Simulation summary

formula  symmetry  system  method  remark  result
cleavage of the Si–O bond of Si(OH)2F-OH by H3PO4 in the presence of H3O⁺ in water  -  associative route in 1 M pre-associated etchant with 3 extra explicit solvent waters  LC-ωPBE-D3(BJ)/SMD//B3LYP-D4  this method missed its lab check  G_rel of the 3rd TS (Si-O bond-breaking step, T = 25 °C, zero at isolated reactants) 46.9 kJ/mol; relative Gibbs energy of the post-reaction complex (25 °C, separated reactants as zero) 21.9 kJ/mol
α-Al2O3  R-3c  C on O's site next to Si on Al's site, charge +2, spin 1/2, about C1 symmetry, nucleus: O with 1 Si at 1.78 Å and 3 Al at 1.86 to 2.13 Å, 2.63 Å from the atom with the most spin  r2SCAN on HSE06 geometries  -  net unpaired spin inside the atomic Voronoi polyhedron 0.027 electrons